Computed values

- adsorbate-free monoclinic WO3(001) surface, ordered monolayer of the phosphonic acid C8H19O3P (R-PO(OH)2 → RPO3H* + H*, R = octyl, H* on a surface anion), molecular coverage 1.84 nm⁻², 1 per periodic cell: rev-vdW-DF2 (remark: this kind of calculation missed its lab check; such changes were mostly too negative; protons moved, so the layer isn't quite the equation's product) vacuum level shift ΔE_vac on coating, excluding band bending -1.25 eV
- zinc blende GaN with Zn on 25% of the cation sites and Ti on 25% of the cation sites, stress-free, one quasi-random Ga24Zn12Ti12N48 cell: PBEsol (remark: not checked against measurements) lattice constant a 4.535 Å
- amorphous Al2O3 with 7.2 OH per nm², reaction OctPO3H2 → C8H18O3P* + H* (by O-H scission; OctPO3H2 = octylphosphonic acid), 2.22 nm² cell, gas at 10 Pa: transition-state theory on optB88-vdW//r2SCAN+rVV10 (remark: r2SCAN+rVV10 missed its lab check on sticking probabilities; includes a surface proton's move; one patch of a glass that a learned potential made; other bonds change too; the slab has a lower form) activation energy for reaction out of the adsorbed state from the Arrhenius equation at 250 °C 0.67 eV, log10 of the forward rate constant from the adsorbed state (s⁻¹) at 250 °C 6.5, base-10 logarithm of the per-site forward rate in s⁻¹ at 250 °C, assuming no reverse reaction 4.2
- gas-phase reaction SbMe2(hmds) → SbMe2 + hmds, hmds: bis(trimethylsilyl)amido: ωB97M-V//PBE0-D3(BJ) (remark: not checked against measurements) bond dissociation enthalpy at 298 K 287.3 kJ mol⁻¹, reaction free energy at 298 K and 1 bar 222 kJ mol⁻¹, reaction free energy at 500 K and 1 bar 178 kJ mol⁻¹, reaction free energy at 700 K and 1 bar 135 kJ mol⁻¹
- Si(100) 2×1 with both atoms of every dimer bearing one F, etch step (*Si)SiF3 + F2(g) → *SiF + SiF4(g) (F2 breaking the last Si-Si back bond; once the site has reacted with 2 F2; Ge in place of one of the site's Si neighbours), in-plane supercell area: 1.18 nm2: r2SCAN+rVV10 ZPVE correction to ΔE_rxn (separated products relative to separated reactants) 0.06 eV
- single Zn-for-Ta substitution 4.0 Å under the terminating Al plane of Al3Ta(110): BEEF-vdW on rescaled rev-vdW-DF2 geometries (remark: the same calculation in rev-vdW-DF2 missed its lab check on pure metals) reaction energy ΔE for host + Zn(s) → Zn-substituted host + Ta(s) 1.88 eV
- amorphous indium-gallium oxide (2:1 In:Ga), In atom (neighbours O at 2.05, 2.06 and 2.11 Å; nearest metal In at 3.09 Å; 2.18 Å from the defect) at an O vacancy (charge +1; the missing O was bonded to 4 In; nearest metals In at 2.1 Å, In at 2.2 Å, In at 2.3 Å, In at 2.7 Å and Ga at 3.6 Å): LAK on r2SCAN geometries (remark: not checked against measurements; a learned potential made the glass; the isotropic part lacks core polarization; this form is never the stable one in HSE06) a_iso(¹¹⁵In) 1087 MHz, principal ¹¹⁵In hyperfine coupling constant of least magnitude 1024 MHz, ¹¹⁵In hyperfine coupling tensor principal component (intermediate in magnitude) 1029 MHz, largest-magnitude principal value of the ¹¹⁵In hyperfine tensor 1207 MHz
- gaseous Mo(CO)4(CNMe), name: tetracarbonyl(methyl isocyanide)molybdenum: binary-encounter-Bethe (BEB) theory on Hartree-Fock orbitals with an ωB97M-V threshold (remark: not checked against measurements; Hartree-Fock's electronic state may differ from DFT's) total ionisation cross section σ_ion for 8 eV electrons 0.295 Å², total ionisation cross section σ_ion for 10 eV electrons 1.51 Å², total ionisation cross section σ_ion for 12 eV electrons 2.64 Å², total ionisation cross section σ_ion for 15 eV electrons 4.09 Å², total ionisation cross section σ_ion for 20 eV electrons 7.63 Å², total ionisation cross section σ_ion for 30 eV electrons 14.3 Å²